r2SCAN+D4 gives Bi4CdTe7 [P-3m1] a calculated energy band gap of 0.74 eV.
the study of a defect (r2SCAN+rVV10, against HSE06's band edges) gives a substitutional Si impurity at the Te site (SiTe) in ordered MgTe0.25Se0.5S0.25 [P-4m2] a mid-gap defect formation energy in the most favourable chemical-potential limit of 2.27 eV.
r²SCAN predicts that Ag3Ge5P6 [I-43m] has a shear modulus μ of 41 GPa and a Young's modulus of 103 GPa.
r2SCAN+rVV10 predicts that Sr14Sn3As12 [R3] has a bulk elastic modulus of 43 GPa.
r²SCAN gives Ni5Ge3 [C2/c] an rms group velocity of electrons at the Fermi energy of 3.14 10⁵ m/s, a plasma frequency along the a axis of 3.19 eV, a plasma frequency ωp along b of 3.62 eV and a c-axis plasma energy ħω_p of 3.44 eV.
r2SCAN+rVV10 gives Er4BTe3 [Cmmm] a bulk elastic modulus of 72 GPa.
r2SCAN with independent particles and HSE06's gap predicts that InGa2Te3 [C2/m] (gap: HSE06, wavelength: 589, thickness: 500) has a polarization-dependent absorption edge shift of 0.49 eV, an absorption coefficient at 589 nm of 4.49 per μm, a theoretical maximum solar cell efficiency for a film 500 nm thick of 25.8 % and a high-frequency dielectric constant ε∞ in the independent-particle approximation of 8.97.
HSE predicts that Zn24InGa23O24N24 [Cm] has a calculated energy band gap of 1.76 eV.
r2SCAN+rVV10 gives Ag2HgGeSe4 [Pmn2_1] an average volume per atom of 26.0 Å3/atom.
r²SCAN gives a (110) slab of Nb4Ga2C [Fd-3m] a surface energy γ of 2.37 J m-2.
HSE gives BaZnSnS4 [Fdd2] a calculated energy band gap of 3.40 eV. Experiment gives it a band gap of 3.25 eV (orthorhombic).
r2SCAN+rVV10 gives Sc5Se4S [R-3m] a ΔEf of -1.90 eV atom⁻¹.